{"compound": "FeB-type HfSi (001) surface", "system": "5.2 Å film", "method": "revPBE", "density of states within about 0.2 eV of the Fermi level [states/eV per atom]": 0.908}
{"compound": "BiSb", "system": "(11-20) slab, about 9 Å thick, with Sn for the outermost Sb", "method": "GGA-PBEsol", "density of states within about 0.2 eV of the Fermi level [states/eV per atom]": 0.473}
{"compound": "CoSi2", "system": "(110) slab, about 9 Å thick, with Mo for the outermost Si", "method": "vdW-DF-C09", "density of states within about 0.2 eV of the Fermi level [states/eV per atom]": 0.945, "spin polarisation near the Fermi level [%]": -6.39, "largest spin moment on one atom [μB]": 0.137}
{"compound": "tetragonal TiVC2 (110) surface", "space_group": "P4/mmm, No. 123", "system": "16.8 Å film", "method": "r²SCAN", "density of states within about 0.2 eV of the Fermi level [states/eV per atom]": 0.361}
{"compound": "monoclinic Co3Al4", "space_group": "Cm, No. 8", "method": "LDA", "density of states within about 0.2 eV of the Fermi level [states/eV per atom]": 0.638}
{"compound": "FePdNi", "space_group": "Imm2", "system": "(010) surface, 7.0 Å film", "method": "LDA", "density of states within about 0.2 eV of the Fermi level [states/eV per atom]": 1.176, "spin polarisation near the Fermi level [%]": -71.97, "largest spin moment on one atom [μB]": 2.969}
{"compound": "rhombohedral RhCo (11-20) surface", "space_group": "R-3m, No. 166", "system": "6.6 Å film", "method": "GGA-PBE", "density of states within about 0.2 eV of the Fermi level [states/eV per atom]": 1.346, "spin polarisation near the Fermi level [%]": -39.29, "largest spin moment on one atom [μB]": 2.081}
{"compound": "orthorhombic VWN2", "space_group": "Imm2, No. 44", "method": "GGA-PBEsol", "density of states within about 0.2 eV of the Fermi level [states/eV per atom]": 0.496, "mean Fermi velocity [10⁵ m/s]": 4.071}
{"compound": "rock salt InN (001) surface", "space_group": "Fm-3m, No. 225", "system": "9.3 Å film", "method": "r²SCAN", "density of states within about 0.2 eV of the Fermi level [states/eV per atom]": 0.128}
{"compound": "hexagonal CrSn2 (0001) surface", "space_group": "P6_222, No. 180", "system": "12.4 Å film", "method": "GGA-PBE", "density of states within about 0.2 eV of the Fermi level [states/eV per atom]": 0.701, "spin polarisation near the Fermi level [%]": -2.05, "largest spin moment on one atom [μB]": 3.572}
{"compound": "TiSi", "space_group": "Cmmm", "system": "(100) surface, 9.1 Å film", "method": "GGA-PBE", "density of states within about 0.2 eV of the Fermi level [states/eV per atom]": 0.836}
{"compound": "Ti3GaAl2", "system": "(001) slab, about 14 Å thick ({101} on the underlying tetragonal axes), with Sn for the outermost Al", "method": "GGA-PBE", "density of states within about 0.2 eV of the Fermi level [states/eV per atom]": 0.875}
{"compound": "orthorhombic Ta3CN2 (010) surface", "space_group": "Amm2, No. 38", "system": "18.5 Å film", "method": "GGA-PBEsol", "density of states within about 0.2 eV of the Fermi level [states/eV per atom]": 0.352}
{"compound": "hexagonal Ni2Ge (11-20) surface", "space_group": "P6_3/mmc, No. 194", "system": "6.0 Å film", "method": "GGA-PBEsol", "density of states within about 0.2 eV of the Fermi level [states/eV per atom]": 0.710}
{"compound": "1T-TiTe2", "system": "2D sheet, 1 layer", "method": "optB86b-vdW", "density of states within about 0.2 eV of the Fermi level [states/eV per atom]": 0.483}
{"compound": "orthorhombic TiIrO4 (010) surface", "space_group": "Cmmm, No. 65", "system": "9.8 Å film", "method": "LDA", "density of states within about 0.2 eV of the Fermi level [states/eV per atom]": 0.517}